{"formula": "amorphous InGaO_x (In/Ga = 1/2)", "case": "Ga atom (bonded to 4 O; 3.31 Å from the defect) at an O vacancy holding one H (charge -1; as H on metal; the missing O was bonded to 4 Ga; nearest metals Ga at 1.7 Å, Ga at 2.0 Å, Ga at 2.2 Å, Ga at 2.2 Å and Ga at 3.3 Å)", "xc": "LAK on r²SCAN geometries", "remark": "such values missed their lab check; a learned potential made the glass; it may ionize in a larger cell; metals trap two of the electrons, and in HSE06 such forms are almost never as stable as charge +1", "⁷¹Ga C_Q [MHz]": 7.0}
{"formula": "α-cristobalite SiO2(101) surface with 4.9 single silanol groups per nm²", "case": "O atom (in a molecule with no bond to the surface; bonded to C; accepting 2 H bonds from O) of intact adsorbed acetone, coverage 0.61 per nm²", "xc": "r²SCAN+rVV10", "d_O-C [angstrom]": 1.23, "minimum H···A hydrogen-bond distance with this atom as acceptor A and O as donor [angstrom]": 1.77, "Δz above the uppermost heavy atom of the adsorbate-free surface [angstrom]": 0.9}
{"formula": "Si(100)-(2×1), with one H on each dimer atom", "case": "surface Si atom (bonded to 3 Si, and to Hf of the adsorbate; 0.2 Å above the adsorbate-free surface's top heavy atom) beside the adsorbed product of the step Si-H* + Hf(MeCp)2Me(OMe) → Si-Hf(MeCp)2(OMe)* + CH4, coverage 0.85 per nm²", "xc": "PBEsol ΔSCF on r²SCAN+rVV10 geometries", "remark": "its lab check passed, but had no case like this; the product may have lower forms", "Si 2p3/2 core-level binding energy (CLBE, from the surface's pre-adsorption vacuum level, aligned to one measured peak) [eV]": 103.75, "Si 2p3/2 binding energy shift relative to the substrate peak [eV]": -0.24}
{"formula": "non-crystalline In–Ga–Zn oxide with [In]:[Ga]:[Zn] = 2:2:1", "case": "O atom (bonded to 1 In, 1 Ga and 2 Zn at 1.87 to 2.22 Å), defect-free, quenched sample 7", "xc": "r²SCAN", "remark": "such values missed their lab check; a learned potential made the glass", "¹⁷O quadrupole coupling constant (C_Q) [MHz]": 4.71, "η (EFG)": 0.66}
{"formula": "amorphous phase of InGaZnO4 (270 K/ps quench)", "case": "21 O atoms (those within 4 Å of the defect) at an O vacancy holding one H (charge +1; as H on metal; the missing O was bonded to 1 In and 2 Zn; nearest metals Zn at 1.8 Å, In at 2.2 Å, Zn at 2.3 Å, In at 2.8 Å and Ga at 3.1 Å)", "xc": "r²SCAN", "remark": "not checked against measurements; a learned potential made the glass; includes a lasting rearrangement of the glass; without the cell's charged background, about 0.2 eV higher per unit of positive charge", "mean initial-state ΔE_B(O 1s) relative to the same atoms with no defect [eV]": 0.10}
{"formula": "AuTe2I", "sg": "Pmma", "case": "r2SCAN structure, axes b < c < a", "xc": "r²SCAN with spin–orbit coupling + Boltzmann transport with a constant mean free path", "remark": "the same calculation in r2SCAN missed its lab check; without dispersion, so weakly bound layers or chains may lie too far apart; its Fermi surface is small, so slight doping could change this greatly; so anisotropic that a polycrystal's value can lie far from the mean", "apparent carrier concentration from the magnitude of the mean Hall coefficient at 295 K [×10²² cm⁻³]": 0.0577, "carrier Hall mobility normalised to a mean free path of 1 nm at 295 K [cm2/V·s]": 6.28}
{"formula": "CH3CCCCH3 on Al/Rh-terminated RhAl(110)", "xc": "optB88-vdW//rev-vdW-DF2", "remark": "the same calculation in rev-vdW-DF2 missed its lab check", "reaction energy of formation from gaseous CH4 and gaseous H2 [eV]": 5.37}
{"formula": "α-Al2O3", "case": "La substituting for Al, charge +2, spin 1, about C1 symmetry, nucleus: Al with 6 O at 1.84 to 1.98 Å, 1.88 Å from the atom with the most spin", "xc": "PBEsol on HSE06 geometries", "remark": "the sign means little, as η is near 1", "²⁷Al quadrupolar coupling constant [MHz]": 1.57}